Calculated properties

1. HfTiTe4 [P2/m]: PET-OMat-S (machine-learned potential) (remark: doubtful: it includes the strain energy of another functional's geometry) formation energy -0.75 eV per atom
2. tetragonal MoCu8 [I4/mmm, tetragonal]: AM05 (remark: doubtful: it includes the strain energy of another functional's geometry) formation energy 0.17 eV per atom
3. orthorhombic NiCu5Sn2 [Pmm2, orthorhombic]: SevenNet-l3i5 (machine-learned potential) formation energy -0.04 eV per atom
4. KLaZr2O6 [P4/mmm]: GGA-PBEsol formation energy -3.30 eV per atom
5. trigonal Ti2WMoCo8 [P3m1, trigonal]: optB88-vdW (remark: doubtful: it includes the strain energy of another functional's geometry) formation energy -0.16 eV per atom
6. orthorhombic Ba4MnCuSi6 [Fmm2, orthorhombic]: GGA-PBEsol (remark: not the ground state) formation energy -0.37 eV per atom
7. monoclinic HfZr2NiSi4 [Pm, monoclinic]: LAK (remark: doubtful: it includes the strain energy of another functional's geometry) formation energy -0.52 eV per atom
8. tetragonal VRuPd2 [P4/mmm, tetragonal]: RPA@PBEsol (remark: doubtful: it includes the strain energy of another functional's geometry) formation energy -0.16 eV per atom
9. orthorhombic copper selenophosphate (Cu3PSe4) [Pmn2_1, orthorhombic]: PET-OMAD-S (machine-learned potential) formation energy -0.15 eV per atom
10. rhombohedral Ta3In2Te6 [R32, rhombohedral]: PET-MAD-S 1.6 (machine-learned potential) formation energy -0.37 eV per atom
11. tetragonal BaMg2Au3 [P4/mmm, tetragonal]: PET-OMat-S (machine-learned potential) formation energy -0.56 eV per atom
12. Li2PtF6 [Fm-3m]: HSE formation energy -1.95 eV per atom